compound & symmetry & case & functional & remark & result \\
\hline
YNiAl4Ge2 & R-3m & - & r²SCAN & - & net magnetic moment 0.0 μB per atom \\
Ho2PtGa8 & P4/mmm & (001) surface & r²SCAN & - & surface energy 0.9 J/m² \\
Sc₂GeSe & R3̄m, #166 & (101̄4) face & r²SCAN & - & surface energy 0.7 J/m² \\
Pt₅Cu₄ & I4/mmm, #139 & (301) face & r²SCAN & - & adsorption energy of C by r2SCAN 1.914 eV; adsorption energy of CH3 by r2SCAN 0.35 eV; adsorption energy of C less that of CH3 by r2SCAN 1.56 eV \\
half-Heusler TiPdSn & F4̄3m, #216 & - & r²SCAN+rVV10 & - & bulk modulus 136 GPa \\
Sc3MgIn & I4mm & - & r²SCAN+rVV10 & - & shear modulus 35 GPa; Young's modulus 89 GPa \\
CaH₂P₂O₇ & C2/c, #15 & - & r²SCAN+U ΔSCF, scaled to measurement & - & estimated energy of Ce³⁺'s lowest 4f-5d absorption 4.02 eV \\
UPt & Cmcm & (112) surface & r²SCAN & - & work function 3.2 eV \\
Tl2PbS2 & R-3m & - & the study of doping limits (r²SCAN+rVV10, against HSE06's band edges) & - & p-type doping limit above the valence-band top -0.90 eV; n-type doping limit below the conduction-band bottom 0.119 eV \\
Pb2SbI & R-3m & interstitial Ag & a hydrogen-like model (on r²SCAN+rVV10's band mass) & a hydrogen-like estimate & defect's donor level, below the conduction-band bottom 0.00 eV; defect's deepest level, from the nearer band edge 0.00 eV \\
Mg17HgAl11 & Cm & - & r²SCAN & - & volume 20 Å³ per atom \\
Bi₃InS₆ & P2₁/m, #11 & - & r²SCAN+rVV10 & - & density 6.12 g/cm³; cohesive energy 3.39 eV/atom \\
Rb2CuTaS4 & Fddd & - & r²SCAN & - & electronic permittivity by r2SCAN 3.87 \\
Gd₂TiO₅ & Pnma, #62 & (210) face & r²SCAN+U & with the H2O split & adsorption energy of H2O on a metal or metalloid ion -1.41 eV; adsorption energy of CO on a metal or metalloid ion less that of H2O 1.03 eV \\
Y₄C₃ & I4̄3d, #220 & - & r²SCAN & - & shear modulus 28 GPa; Young's modulus 76 GPa \\
Al2GeTe & I-42d & Cd on Al's site & the study of a defect (r²SCAN+rVV10, against HSE06's band edges, with one trapped carrier's self-interaction removed) & - & defect's formation energy in mid-gap, under the growth that favours it 0.67 eV \\